- pentamolybdenum trisilicide (space group C2/c): MS-PBEl density of states within about 0.4 eV of the Fermi level 0.629 states/eV per atom